Simulation summary

formula	space group	case	functional	remark	result
wurtzite ZnS doped with 16.7% Cd on the cation sites	-	zero external stress, random alloy modelled by one Zn40Cd8S48 SQS	r2SCAN+rVV10	-	density 4.323 g/cm³; effective polar phonon frequency (perpendicular to c) 271 cm-1; effective polar phonon frequency (along c) 266 cm-1
the first transition state in the aqueous cleavage of the Ge-Ge bond of Ge(GeH3)(OH)F-GeH3 (a cluster model of germanium) by F⁻	-	3 further explicit waters, etchant at 1 mol/L, associative path; at this point: Ge-F forms	ωB97M-V/SMD//B3LYP-D4	-	Ge-Ge Wiberg bond order (bond to the leaving group) 0.92; intrinsic atomic orbital charge on the central Ge 0.99 e; intrinsic atomic orbital charge on the leaving Ge 0.25 e; Ge-F Wiberg bond order (forming bond) 0.04
aqueous cleavage of the Si-Si bond of SiHF-Si on an edge of a ten-atom cage cut from silicon and capped with H, as on a (100) face (a cluster model of silicon) by acid hydrolysis with H3O⁺	-	3 additional explicit H₂O, etchant at 1 mol L⁻¹, associative reaction path	PBE0-D3(BJ)/SMD//B3LYP-D4	this method missed its lab check; probably too high, as the hydronium must stay beside the bond	Gibbs energy of the reactant complex relative to the separated reactants (25 °C) 32.1 kJ/mol; Gibbs energy of the first transition state relative to the separated reactants (Si-O forms and 2 H transfers, 25 °C) 128.3 kJ/mol; Gibbs energy of the intermediate relative to the separated reactants (adduct, 25 °C) 116.6 kJ/mol; Gibbs energy of the second transition state relative to the separated reactants (Si-Si breaks and 2 H transfers, 25 °C) 150.4 kJ/mol; Gibbs energy of the product complex relative to the separated reactants (25 °C) -15.1 kJ/mol
amorphous SiO2 with 4.1 OH per nm²	-	band of the bend of OH bonded to Hf (mixed with the torsion of OH bonded to Si; one mode per cell) at the reacting site before the step O-H* + O-Hf(OH)3* → (O)2Hf(OH)2* + H2O (earlier: HfCl4 binds at O-H and loses Cl as HCl, then H2O replaces the grafted group's Cl with OH, releasing HCl (three times)), 1.5 nm² cell	r2SCAN+rVV10	not checked against measurements; one small patch, and a learned potential made the glass; less sure, as it couples to atoms that were held	infrared intensity (per cell, field normal to the surface) 0.1 km/mol
perovskite SrZrO3 with 2 Ga for Zr and 1 O vacancy in 8 formula units	-	lowest arrangement found, stress-free, space group Amm2	r2SCAN+rVV10	not checked against measurements	share of O in the valence band edge 0.97
N on O's site in a stack of amorphous HfO2 between TiN(001) electrodes	-	4.5 Å from the electrode's outer plane at interface 1, in the amorphous HfO2, at a site bonded to 3 Hf, 8.6×10¹³ per cm²	LAK	one site in one model; the defect moves or rebonds away from this site; includes a wider rearrangement of the stack; not checked against measurements	formation energy at the electrode's Fermi level (against N2 molecules and O2 molecules) 2.96 eV
oxygen diffusion along the CSL heterointerface of Ir(111) and Ta-terminated TaN(0001) in the WC structure	-	16:13 supercell match, relative rotation 13.9°, with the strain (2.7% and 2.7%) applied to TaN	r²SCAN	this method missed its lab check; an idealized interface	activation energy including any defect formation (along [-101]) 2.82 eV; activation energy including any defect formation (along [1-21]) 2.82 eV; activation energy in the easiest direction minus the bulk's -0.04 eV; activation energy in the easiest direction minus the bulk's, plus the segregation energy -4.58 eV
a-Ga-Zn-O (cation ratio Ga:Zn = 1:1)	-	Zn atom (bonded to 4 O at 1.91 to 2.11 Å) (the higher in coupling of 2 such), pristine structure from quench run 7	r2SCAN with semicore states	such values missed their lab check; a learned potential made the glass	quadrupole coupling C_Q of ⁶⁷Zn 39.9 MHz
β-Si3N4	No. 176	C_Si, μ_tot(q = -3) = 1 μB, μ_tot(q = -4) = 0 μB	r²SCAN	one charge is never the lowest (negative U); it has rearranged away from the named sites; the same atoms are lower as another defect; an unsure charge correction; the carrier changes its orbital on the way; such barriers missed their lab check, and real ones can be far lower	classical capture barrier from the configuration-coordinate curves (electron capture at charge -3) 0.70 eV; Marcus capture barrier (electron capture at charge -3) 0.36 eV; Marcus capture barrier (hole capture at charge -4) 1.09 eV
gas-phase formation of Co(OOH)(CO)3 and CH3CHCH2 from Co(CH2CHCH2)(CO)3 and H2O2 by protonolysis	-	-	r2SCAN-D4//ωB97X-D3(BJ)	the same calculation in ωB97M-V missed its lab check on activation energies	activation enthalpy at 298 K (from separated reactants, triplet path) 137.0 kJ/mol
a-In-Ga-O (cation ratio In:Ga = 1:2)	-	Ga atom (bonded to 6 O; 3.81 Å from the defect) at an O vacancy (charge +2; the missing O was bonded to 2 Ga; nearest metals Ga at 1.9 Å, Ga at 2.7 Å, Ga at 2.8 Å, In at 2.8 Å and Ga at 3.1 Å)	r²SCAN	not checked against measurements; a learned potential made the glass; without the cell's charged background, about 0.2 eV higher per unit of positive charge; with the core hole its sign may differ	initial-state Ga 1s binding-energy shift (relative to its element's mean in the defect-free film) -0.23 eV; initial-state Ga 1s binding-energy shift (relative to the same atom without the defect) 0.18 eV
cluster of 6 gold atoms on the tungsten (110) surface with half a monolayer of oxygen ordered (2×1) in threefold hollow sites	-	lowest in energy among the heaped or upright isomers	r2SCAN+rVV10	-	shortest Au-Au distance within the cluster 2.66 Å; shortest distance to a surface W atom 2.71 Å; net Bader charge on the cluster -1.41 e; net Hirshfeld spin moment on the cluster 0.0 μB; adhesion energy against the free cluster frozen in this shape (positive if bound) 11.30 eV
single Cr atom adsorbed on monolayer 1T-PtSe2	-	-	rev-vdW-DF2	the same calculation in r2SCAN+rVV10 missed its lab check on barriers; a closer site of lower spin may have been missed	hopping diffusion barrier in the easiest direction 0.274 eV
a single Au adatom on Ta(110) under 1.5% of biaxial tension	-	-	r2SCAN+rVV10	-	distance to the nearest Ta atom (at the easiest hop's saddle) 2.63 Å; height above the clean surface's outermost atom (at the easiest hop's saddle) 2.10 Å; Bader charge (at the easiest hop's saddle) -0.73 e; magnitude of its Hirshfeld spin moment (at the easiest hop's saddle) 0.00 μB
monoclinic P21/c ZrO2 co-doped with Ba (6.25%) and Nb (12.5%) on the cation sublattice	-	zero external stress, random alloy modelled by one Zr26Nb4Ba2O64 SQS	r²SCAN	not checked against measurements	shortest edge of the pseudocubic cell 5.206 Å; middle edge of the pseudocubic cell 5.235 Å; longest edge of the pseudocubic cell 5.361 Å
hydroxylated (001) face of monoclinic-phase ZrO2 bearing 7.5 bridging OH groups per square nanometer	-	Hf atom (in C8H26HfN4; bonded to 4 N, and to 2 O of the surface) of reacted Hf(NMe2)4 (turned into C8H26HfN4 (with H2 from the slab, on O)), coverage = 0.93/nm2	PBEsol ΔSCF on r2SCAN+rVV10 geometries	its lab check passed, but had no case like this; its calibration, in a metal, may not carry over; other products may be lower; less sure for a transition metal in a compound	core-level Hf 4f7/2 binding energy (from the vacuum level of the adsorbate-free surface, calibrated to one measured line) 20.48 eV
ordered Hf0.5Zr0.5O2	No. 7	Pt_Hf, polar orthorhombic phase, Hf and Zr in alternate (001) planes, charge -3, spin 1/2, about C1 symmetry, nucleus: O with 2 Zr at 2.05 to 2.19 Å and 1 Hf at 2.15 Å, 2.64 Å from the atom with the most spin	HSE06	this charge is never the stable one	isotropic ¹⁷O hyperfine coupling a -38.2 MHz; axial ¹⁷O hyperfine coupling b (A∥ = a + 2b) -14.3 MHz; net spin on the atom (in its Voronoi cell) 0.096 electrons; net s spin on the atom (in its PAW sphere) 0.005 electrons; net p spin on the atom (in its PAW sphere) 0.070 electrons
a-In-Ga-O (cation ratio In:Ga = 2:1)	-	O atom (bonded to 2 In and 1 Ga at 1.90 to 2.11 Å), pristine structure from quench run 6	r2SCAN with semicore states	such values missed their lab check; a learned potential made the glass	quadrupole coupling C_Q of ¹⁷O 3.90 MHz
cleavage of the Al–Sb bond by H3PO4 in water for the Al(OH)2(H2O)-SbH2 cluster model of AlSb	-	explicit solvation by 3 further H2O, 1 mol dm⁻³ etchant, mechanism in which the metal first coordinates the new ligand	ωB97M-V/C-PCM//B3LYP-D4	this method missed its lab check; includes the metal's uptake of water; the metal may hold too few waters	Gibbs energy of the first intermediate relative to the separated reactants (with the bond whole and a new group other than water on the metal, 25 °C) -43.2 kJ/mol; Gibbs energy of the second transition state relative to the separated reactants (Al-Sb breaks, 25 °C) -20.4 kJ/mol; Gibbs energy of the second intermediate relative to the separated reactants (with the bond broken and a new group other than water on the metal, 25 °C) -45.1 kJ/mol; Gibbs energy of the third transition state relative to the separated reactants (H transfer, 25 °C) -44.6 kJ/mol
lone Ta adatom on 3% biaxially compressed Ru(0001)	-	-	transition-state theory on r2SCAN+rVV10	not checked against measurements	rate per path of hopping in the easiest direction (25 °C) 3600 s⁻¹; rate per path of hopping in the easiest direction (100 °C) 210000 s⁻¹; rate per path of hopping in the easiest direction (250 °C) 2.1e+07 s⁻¹; rate per path of hopping in the easiest direction (400 °C) 2.8e+08 s⁻¹
gas-phase dissociation V(NtBu)H3⁻ → V(NtBu)H2⁻ + H	-	-	ωB97M-V//ωB97X-D3(BJ)	not checked against measurements; unsure, as CCSD(T) disagrees	dissociation energy at 0 K 2.38 eV
rutile GeO2	-	Ti_i, lowest-energy structure on the migration pathway	DD-r2SCAN	not checked against measurements	lowest principal value of the elastic dipole (positive if it expands the crystal) (charge +2, Fermi level at the valence band top) 36.9 eV; middle principal value of the elastic dipole (positive if it expands the crystal) (charge +2, Fermi level at the valence band top) 49.2 eV; highest principal value of the elastic dipole (positive if it expands the crystal) (charge +2, Fermi level at the valence band top) 50.3 eV
the reaction Cu(P(CH3)3)(acac)(g) + [AlI3]2(g) + 2 H2(g) → CuAl(s) + Al(acac)I2(g) + P(CH3)3(g) + 4 HI(g)	-	acac: acetylacetonate	rev-vdW-DF2	this method missed its lab check, putting depositions too far uphill	electronic reaction energy 1.75 eV; reaction free energy with each gas at 1 bar (200 °C) 0.26 eV; reaction free energy with each gas at 1 bar (300 °C) -0.01 eV; reaction free energy with each gas at 1 bar (400 °C) -0.27 eV
HfCp(NMe2)3 adsorbed on fluorinated anatase TiO2(101), with 5.2 terminal F and 5.2 bridging F per nm²	-	adsorbed as the whole molecule, 0.86 per square nanometre	r2SCAN+rVV10	the gap nearly closes, so it's sensitive to the cell and method	shortest bond from adsorbate Hf to surface F 2.23 Å; largest change in Hf-N bond length on adsorption 0.116 Å; largest change in Hf-C bond length on adsorption -0.079 Å